| Crystal | Space group | System | Method | Remark | Top optical phonon [cm-1] |
|---|---|---|---|---|---|
| ZnGa2SnAs4 | I-42m, no. 121 | - | DFT-r2SCAN | without LO-TO splitting | 252 |
| Pb7SnS8 | Fm-3m | - | DFT (LDA) | without LO-TO splitting | 241 |
| Sn4SSe2Te | P4mm | - | DFT-PBEsol | without LO-TO splitting | 197 |
| CaAgMgSi2 | I-4m2, no. 119 | - | MACE-MPA-0 (machine-learned potential) | without LO-TO splitting | 416 |
| Li2CdSiSe4 | I-4, no. 82 | -2.4% uniaxial strain parallel to [100] | vdW-DF-cx | without LO-TO splitting | 419 |
| beta-divanadium nitride | P-31m, no. 162 | - | DFT-PBEsol | without LO-TO splitting | 690 |
| Pt2Pd3 | I4/mmm, no. 139 | +1.5% biaxial strain in (110), no Poisson relaxation | DFT-HSE06 | without LO-TO splitting | 187 |
| Ag2ScF5 | Immm, no. 71 | under 3 GPa pressure | DFT-r2SCAN | without LO-TO splitting | 542 |
| LiAgSe | Cmme, no. 67 | - | PET-OMat-S+D3(BJ) (machine-learned potential) | without LO-TO splitting | 389 |
| SrIrZn2 | R3m, no. 160 | under biaxial strain of -3% in the (0001) plane | DFT-r2SCAN | without LO-TO splitting | 263 |
| AgRu7 | P4/mmm, no. 123 | - | GFN1-xTB (tight binding) | without LO-TO splitting | 206 |
| HfNbCr4 | F-43m | - | MACE-MPA-0 (machine-learned potential) | without LO-TO splitting | 299 |
| Ca3PBrI2 | Pm, no. 6 | keeping the Cd3PBrI2 lattice | DFT-PBEsol | without LO-TO splitting | 343 |
| ordered Mg0.5Cd0.25Zn0.25O | P-4m2, no. 115 | under 2 GPa pressure | DFT-PBEsol | without LO-TO splitting | 617 |
| Zr2NbNi2 | Immm | - | PET-OMat-S (machine-learned potential) | without LO-TO splitting | 260 |
| BaCd2O3 | Immm, no. 71 | - | DFT-HSE06 | without LO-TO splitting | 414 |
| Sc3Pd2Ga3Si | P-62m, no. 189 | - | DFT-HSE06 | without LO-TO splitting | 295 |
| copper(I) cyanide | R3m, no. 160 | - | DFT (LDA) | doubtful: it relaxed to a cell whose proportions differ from the given one's by over 8%; without LO-TO splitting | 2167 |
| Al5As3Bi2 | R3m | - | DFT-PBEsol | without LO-TO splitting | 350 |
| AgInS2 | P-4m2 | - | DFT-PBEsol | without LO-TO splitting | 289 |
| germanium disulfide | I-42d, no. 122 | under 4 GPa pressure | DFT-PBEsol | without LO-TO splitting | 407 |
| PbCd3Se2S2 | C2, no. 5 | +1.5% shear deformation between [001] and [010] | DFT-PBEsol | without LO-TO splitting | 285 |
| OsTlOCl4 | C2/m | +3% biaxial strain in the (100) plane | rVV10 | without LO-TO splitting | 550 |
| InAl3Se4 | P63mc | on the lattice of InAl3Te4 | rVV10 | without LO-TO splitting | 390 |